Formula & Case & Functional & Remark & Passivation reaction energy (negative if exothermic) exchanging atoms with N2 molecules and H2 molecules (Fermi level at mid-gap of amorphous In2O3) [eV] & Passivation reaction energy (negative if exothermic) from NH3, releasing H2 (Fermi level at mid-gap of amorphous In2O3) [eV] \\
\hline
an O vacancy with added NH near the interface of amorphous HfO2 on amorphous In2O3 & 2.0 Å into the amorphous HfO2 from interface 1 & HISS & one site in one model; a lower state of another sort isn't counted; a lower structure may be missing; the passivant doesn't stay bonded at the defect; the defect moves or rebonds away from this site; a nearby site is lower; not checked against measurements & -1.34 & -0.12 \\